First-principles data

In the lab, Al2Si2O7 (phase not stated) shows a formation enthalpy of -767.5 kcal/mol (298 K). Within WC, Al2Si2O7 in C2/m (remark: doubtful: it includes the strain energy of another functional's geometry) is found to have a formation energy from the elements of -2.85 eV/atom.
Within BLYP, BaAgF6 in R-3m is found to have a formation energy from the elements of -2.20 eV/atom.
Within RPA@r2SCAN, HfZn2SiO6 in R3 is found to have a formation energy from the elements of -2.63 eV/atom.
Ce4S5O3 in P-43m was studied in SevenNet-0 (machine-learned potential), where its formation energy from the elements equals -2.08 eV/atom.